Computed values

DFT-r2SCAN gives cubic MgTaCo₂ in Fm-3m a density of 9.925 g/cm³, a mean distance to the nearest neighbour of 2.599 Å, a lattice constant a of 6.002 Å and a mean distance from the Ta site to its 8 nearest neighbours of 2.599 Å.

r²SCAN+rVV10 gives trigonal CaH₂Te₂ in P-3m1 a density of 3.644 g/cm³, a mean distance to the nearest neighbour of 1.963 Å, a lattice constant a of 4.889 Å, a lattice constant c of 6.544 Å and a mean distance from the Te site to its first shell of neighbours of 1.657 Å.

DFT-r2SCAN gives hexagonal MoCr₂AlC₂ in P6₃/mmc a density of 6.037 g/cm³, a mean distance to the nearest neighbour of 2.137 Å, a lattice constant a of 3.007 Å, a lattice constant c of 17.62 Å and a mean distance from the Mo site to its 6 nearest neighbours of 2.197 Å.

DFT-r2SCAN predicts that Co3P2O8 in Cmce has a density of 4.790 g/cm³, a mean distance to the nearest neighbour of 1.656 Å, a lattice constant a of 5.789 Å, a lattice constant b of 11.02 Å, a lattice constant c of 7.972 Å and a mean distance from the Co site to its 6 nearest neighbours of 2.088 Å. When Co3P2O8 (monoclinic, P21/c) is measured, the density is 3.8 g/cm³.

DFT-PBEsol predicts that LaIrAl in P-62m has a density of 9.757 g/cm³, a mean distance to the nearest neighbour of 2.789 Å, a lattice constant a of 7.026 Å, a lattice constant c of 4.277 Å and a mean distance from the La site to its 15 nearest neighbours of 3.293 Å.

DFT-r2SCAN predicts that tetragonal ZnSc₂Zr in P4/mmm has a density of 4.815 g/cm³, a mean distance to the nearest neighbour of 2.985 Å, a lattice constant a of 3.239 Å, a lattice constant c of 8.103 Å and a mean distance from the Zn site to its 12 nearest neighbours of 3.018 Å.

DFT-r2SCAN predicts that monoclinic Sn₂C₇Si in Cm has a density of 5.612 g/cm³, a mean distance to the nearest neighbour of 1.716 Å, a lattice constant a of 16.42 Å, a lattice constant b of 3.090 Å, a lattice constant c of 4.213 Å and a β of the conventional cell of 104.5 °.

DFT-r2SCAN predicts that rhombohedral CaCrH₆ in R-3 (remark: doubtful: two programs disagree under PBEsol) has a density of 2.400 g/cm³ and a lattice constant a of 5.240 Å.

DFT-r2SCAN predicts that orthorhombic Nb₁₅Cr in Cmmm has a density of 8.541 g/cm³, a mean distance to the nearest neighbour of 2.791 Å, a lattice constant a of 6.553 Å, a lattice constant b of 9.256 Å, a lattice constant c of 9.268 Å and a mean distance from the Cr site to its 8 nearest neighbours of 2.780 Å.

DFT-r2SCAN predicts that rhombohedral AgCu₅ in R32 has a density of 9.435 g/cm³, a mean distance to the nearest neighbour of 2.566 Å, a lattice constant a of 4.505 Å, a lattice constant c of 12.78 Å and a mean distance from the Ag site to its 12 nearest neighbours of 2.610 Å.

DFT-r2SCAN gives orthorhombic AgScSe₂ in Ama2 a density of 4.661 g/cm³, a mean distance to the nearest neighbour of 2.549 Å, a lattice constant a of 8.685 Å, a lattice constant b of 8.353 Å, a lattice constant c of 12.21 Å and a mean distance from the Sc site to its 4 nearest neighbours of 2.590 Å. As measured, AgScSe2 (orthorhombic, AgErSe2 type, P212121) has a density of 5.33 g/cm³ (X-ray density).

DFT-r2SCAN predicts that orthorhombic TiTaRh₅Pt in Pmm2 has a density of 13.58 g/cm³, a mean distance to the nearest neighbour of 2.708 Å, a lattice constant a of 3.836 Å, a lattice constant b of 3.868 Å, a lattice constant c of 7.735 Å and a mean distance from the Rh site to its 12 nearest neighbours of 2.725 Å.